[DFT-PBEsol] monoclinic SrCa5Pt3Li3 (space group No. 8): DOS within ~0.4 eV of EF = 0.547 states/eV per atom, energy relative to the composition-weighted average of Sr2PtLi and Ca2PtLi in their R3m forms = 0.414 meV/atom
[r2SCAN+SOC] Ca2Au3Zn4Al (space group P-4m2): DOS within ~0.4 eV of EF = 0.390 states/eV per atom
[DFT-PBEsol] Ti2GaC MAX phase (space group No. 194), iron-for-gallium substitution, substituted fraction x = 1/8: a-axis lattice constant = 3.032 Å, c lattice constant = 13.28 Å, average of the 12 shortest interatomic distances from the doping site = 2.900 Å, ΔV_atom/V_atom = -0.900 %
[hybrid DFT (HSE06)] La5InAl4 (space group P4/mmm): DOS within ~0.4 eV of EF = 0.319 states/eV per atom
[vdW-DF-cx] trigonal RbK5P2 (space group No. 156), (11-20) facet, 14.1 Å slab (remark: doubtful: the gap is so narrow that the bands may be crossed or inverted): calculated Eg = 0.04 eV
[M05] monoclinic Ag2TeS2Se (space group No. 9), polonium-for-tellurium substitution, substituted fraction x = 1/8: calculated largest energy gap near the Fermi level = 3.286 eV, calculated gap between the highest occupied and lowest unoccupied levels = 3.286 eV
[DFT (r2SCAN)] trigonal Co2Si3 (space group No. 164), (0001) facet, 9.3 Å slab: calculated Eg = 0.00 eV
[hybrid DFT (HSE06)] rhombohedral Sc4IrPt2Zn (space group No. 166), neutral platinum antisite on the iridium site, supercell of 32 atoms: DOS within ~0.4 eV of EF = 0.398 states/eV per atom
[r2SCAN-L] trigonal Zr2TiMo3N6 (space group No. 149), neutral vacancy on the zirconium sublattice (site 1 of 2), 36-site supercell, all Δμ = 0 relative to the elemental phases (remark: doubtful: it includes the strain energy of another functional's geometry): defect formation energy = 2.59 eV
[GAM] orthorhombic MgZnSe2 (space group No. 33), (010) facet, 8.2 Å slab: calculated Eg = 2.53 eV
[DFT (r2SCAN)] tetragonal Sc3Ru2Ir (space group No. 123): a-axis lattice constant = 3.200 Å, c lattice constant = 9.620 Å
[vdW-DF-cx] tetragonal Ti2Pt2NiCuAl2 (space group No. 115), gallium-for-nickel substitution, substituted fraction x = 1/4: DOS within ~0.4 eV of EF = 0.568 states/eV per atom
[hybrid DFT (HSE06)] Hf3TiC2N2 (space group C2/m), neutral N interstitial, 48-atom cell, from the pure elements (remark: doubtful: it includes the strain energy of another functional's geometry): defect formation energy = 3.74 eV
[SevenNet-0 (machine-learned potential)] rhombohedral Pb4CdS3Se2 (space group No. 160): minimum optical phonon frequency ω_min at the Γ point (imaginary modes negative) = 27.17 cm-1
[DFT (r2SCAN)] Ca3Lu4O9 (space group R3): enthalpy of formation = -3.53 eV/atom
[r2SCAN+D4] monoclinic In4S2Se3Te (space group No. 6): enthalpy of formation = -0.64 eV/atom
[DFT (r2SCAN)] hexagonal Fe7Co (space group No. 187): DOS within ~0.2 eV of EF = 1.254 states/eV per atom, Hill shear modulus = 190.3 GPa, polycrystalline Young's modulus (Hill) = 476.3 GPa, elastic modulus C11 = 584.6 GPa, elastic modulus C12 = 198.5 GPa, elastic modulus C13 = 164.5 GPa
[DFT (r2SCAN)] tetragonal Ba2NbO4 (space group No. 139), (001) facet, 6.6 Å slab: DOS within ~0.2 eV of EF = 0.458 states/eV per atom
[PBEsol+SOC] NaCl-type plutonium bismuthide, (110) facet, 8.9 Å slab (remark: not the ground state): DOS within ~0.2 eV of EF = 3.909 states/eV per atom, largest local magnetic moment (spin contribution) = 4.982 μB, largest orbital moment magnitude on any atom = 2.973 μB
[DFT (LDA)] KNa2Au3As2 (space group R-3m), neutral As vacancy, 32-atom cell, from the pure elements (remark: doubtful: it includes the strain energy of another functional's geometry): defect formation energy = 2.03 eV
[DFT-PBEsol] AgCu19 (space group P-1), neutral Cu vacancy (site 3 of 10), 40-atom cell: DOS within ~0.4 eV of EF = 0.299 states/eV per atom
[DFT-PBEsol] monoclinic FePdTe4 (space group No. 10): a-axis lattice constant = 5.321 Å, b lattice parameter = 3.807 Å, c lattice constant = 6.798 Å, theoretical density = 8.115 g/cm3, average nearest-neighbor distance = 2.549 Å, mean nearest-neighbour (NN) distance of palladium for a coordination number of 6 = 2.691 Å
[DFT-PBEsol] MoWO6 (space group P1) (remark: doubtful): average electron effective mass = 0.74 mₑ
[DFT (r2SCAN)] rhombohedral NiHgF6 (space group No. 148), neutral vacancy on the mercury sublattice, supercell of 32 atoms: mean outward NN displacement Δr around the defect = 0.025 Å, max. displacement of host atoms = 0.054 Å